FePt<sub>2</sub>(001) (space group #141), 11.5-Å-thick slab; DFT-PBEsol; mean distance to the nearest neighbour 2.673 Å; distance between the film's outermost nuclei 9.595 Å; shortest distance between two atoms 2.641 Å
BaAu<sub>2</sub>SiSe<sub>4</sub>(001) (space group #23), 8.2-Å-thick slab; DFT-HSE06; mean distance to the nearest neighbour 2.460 Å; distance between the film's outermost nuclei 7.365 Å; shortest distance between two atoms 2.285 Å
Ba3Se2Po (space group P-3m1), (10-10) surface, 4.1 Å film; DFT-HSE06; mean distance to the nearest neighbour 3.010 Å; distance between the film's outermost nuclei 3.404 Å; shortest distance between two atoms 2.869 Å
SrPtAl<sub>2</sub>Si(100) (space group #107), 8.4-Å-thick slab; DFT-r2SCAN; mean distance to the nearest neighbour 2.631 Å; distance between the film's outermost nuclei 6.452 Å; shortest distance between two atoms 2.460 Å
NbCo<sub>3</sub>Al<sub>2</sub>(110) (space group #123), 7.8-Å-thick slab; DFT-r2SCAN; mean distance to the nearest neighbour 2.457 Å; distance between the film's outermost nuclei 6.228 Å; shortest distance between two atoms 2.406 Å
NaSnF<sub>2</sub>Cl(010) (space group #11), 9.9-Å-thick slab; DFT-PBEsol; mean distance to the nearest neighbour 2.249 Å; distance between the film's outermost nuclei 8.229 Å; shortest distance between two atoms 2.101 Å
BaZnSe<sub>2</sub>(001) (space group #62), 22.8-Å-thick slab; DFT-HSE06; mean distance to the nearest neighbour 2.602 Å; distance between the film's outermost nuclei 21.84 Å; shortest distance between two atoms 2.341 Å
RbCaSb (space group P4/nmm), (100) surface, 8.0 Å film; DFT-HSE06; mean distance to the nearest neighbour 3.253 Å; distance between the film's outermost nuclei 5.264 Å; shortest distance between two atoms 3.009 Å
Sr<sub>2</sub>Pt<sub>2</sub>Pd<sub>2</sub>P<sub>3</sub>(100) (space group #119), 4.2-Å-thick slab; DFT-r2SCAN; mean distance to the nearest neighbour 2.459 Å; distance between the film's outermost nuclei 2.784 Å; shortest distance between two atoms 2.262 Å
SrLaAgSe<sub>3</sub>(100) (space group #11), 15.3-Å-thick slab; DFT-HSE06; mean distance to the nearest neighbour 2.819 Å; distance between the film's outermost nuclei 14.65 Å; shortest distance between two atoms 2.646 Å
Ta<sub>2</sub>MnFe(110) (space group #123), 8.6-Å-thick slab; DFT-r2SCAN; mean distance to the nearest neighbour 2.591 Å; distance between the film's outermost nuclei 6.575 Å; shortest distance between two atoms 2.539 Å
TiAlN (space group I-4m2), (100) surface, 8.3 Å film; DFT-r2SCAN; mean distance to the nearest neighbour 2.001 Å; distance between the film's outermost nuclei 7.185 Å; shortest distance between two atoms 1.957 Å
Pd<sub>8</sub>CuIn<sub>2</sub>(100) (space group #12), 13.3-Å-thick slab; DFT-r2SCAN; mean distance to the nearest neighbour 2.666 Å; distance between the film's outermost nuclei 12.30 Å; shortest distance between two atoms 2.607 Å
Fe6Co (space group R-3m), (0001) surface, 5.7 Å film; DFT-PBEsol; mean distance to the nearest neighbour 2.356 Å; distance between the film's outermost nuclei 4.644 Å; shortest distance between two atoms 2.322 Å
HfTi<sub>2</sub>SiC<sub>4</sub>(11-20) (space group #156), 5.0-Å-thick slab; DFT-HSE06; mean distance to the nearest neighbour 1.928 Å; distance between the film's outermost nuclei 3.655 Å; shortest distance between two atoms 1.784 Å
Pt<sub>2</sub>PdGe<sub>4</sub>(11-20) (space group #166), 9.9-Å-thick slab; DFT-r2SCAN; mean distance to the nearest neighbour 2.487 Å; distance between the film's outermost nuclei 8.369 Å; shortest distance between two atoms 2.410 Å
Sc<sub>2</sub>As(001) (space group #129), 22.3-Å-thick slab; DFT-r2SCAN; mean distance to the nearest neighbour 2.796 Å; distance between the film's outermost nuclei 19.95 Å; shortest distance between two atoms 2.751 Å
CdGa<sub>4</sub>Bi<sub>4</sub>S(010) (space group #160), 6.6-Å-thick slab; DFT-r2SCAN; mean distance to the nearest neighbour 2.630 Å; distance between the film's outermost nuclei 5.077 Å; shortest distance between two atoms 2.243 Å
Sr<sub>3</sub>PtGa<sub>3</sub>Ge<sub>2</sub>(10-10) (space group #189), 6.2-Å-thick slab; DFT-PBEsol; mean distance to the nearest neighbour 2.809 Å; distance between the film's outermost nuclei 5.302 Å; shortest distance between two atoms 2.682 Å
V<sub>2</sub>ZnN(11-20) (space group #166), 4.3-Å-thick slab; DFT-r2SCAN; mean distance to the nearest neighbour 2.071 Å; distance between the film's outermost nuclei 2.929 Å; shortest distance between two atoms 1.862 Å
Co<sub>2</sub>Hf<sub>3</sub>Si<sub>4</sub>(110) (space group #12), 3.6-Å-thick slab; DFT-r2SCAN; mean distance to the nearest neighbour 2.335 Å; distance between the film's outermost nuclei 2.352 Å; shortest distance between two atoms 2.255 Å
BaPdGe(110) (space group #198), 14.3-Å-thick slab; DFT-r2SCAN; mean distance to the nearest neighbour 2.667 Å; distance between the film's outermost nuclei 13.72 Å; shortest distance between two atoms 2.401 Å
ThPb3, (111) film, about 11 Å thick, with Bi for the outermost Pb; DFT-PBEsol; mean distance to the nearest neighbour 3.301 Å; height between the outermost atoms 8.625 Å; distance from a replaced site to the nearest atom of the rest of the film 3.440 Å
tetragonal DyCu₂Si₂ (100) (space group I4/mmm), 7.8 Å thick film; DFT-PBEsol; mean distance to the nearest neighbour 2.456 Å; distance between the film's outermost nuclei 6.135 Å; shortest distance between two atoms 2.310 Å
MgLaCuGa<sub>2</sub>(100) (space group #119), 8.5-Å-thick slab; DFT-r2SCAN; mean distance to the nearest neighbour 2.595 Å; distance between the film's outermost nuclei 6.312 Å; shortest distance between two atoms 2.454 Å
BaLa2Pt (space group R-3m), (11-20) surface, 8.4 Å film; DFT-r2SCAN; mean distance to the nearest neighbour 3.219 Å; distance between the film's outermost nuclei 7.287 Å; shortest distance between two atoms 2.792 Å
Co<sub>2</sub>AgCu<sub>2</sub>Al<sub>5</sub>(010) (space group #8), 8.0-Å-thick slab; DFT-r2SCAN; mean distance to the nearest neighbour 2.410 Å; distance between the film's outermost nuclei 6.317 Å; shortest distance between two atoms 2.341 Å
LaIrGe2, (001) film, about 9 Å thick, with Ni for the outermost Ir; DFT-PBEsol; mean distance to the nearest neighbour 2.589 Å; height between the outermost atoms 6.681 Å; distance from a replaced site to the nearest atom of the rest of the film 2.349 Å
Sc4Pd2CuIn (space group R-3m), (10-10) surface, 6.8 Å film; DFT-r2SCAN; mean distance to the nearest neighbour 2.713 Å; distance between the film's outermost nuclei 5.563 Å; shortest distance between two atoms 2.504 Å
tin sesquiselenide(001) (space group #62), 7.1-Å-thick slab; DFT-r2SCAN; mean distance to the nearest neighbour 2.704 Å; distance between the film's outermost nuclei 6.339 Å; shortest distance between two atoms 2.670 Å
TiBi (space group #129), nanosheet, N = 3 layers; r²SCAN+D3(BJ); mean distance to the nearest neighbour 2.894 Å; height between the outermost atoms 20.31 Å; mean spacing of the layers 7.859 Å
CaNiPN, (100)-oriented film, thickness: approx. 7 Å, indexing: ordered cell, substitution: Cd for outermost Ca; DFT-PBEsol; mean distance to the nearest neighbour 1.943 Å; height between the outermost atoms 7.561 Å; distance from a replaced site to the nearest atom of the rest of the film 2.655 Å